DFT results

crystal, method, remark, "adatom adsorption energy, E_ads = E(slab+atom) − E(slab) − E(atom) [eV]"
isolated Zn adatom on 2 ML of pseudomorphic Zn on Cu(111), RPBE, the same calculation in r2SCAN+rVV10 missed its lab check on metal adatoms; the added element's arrangement is assumed, -0.047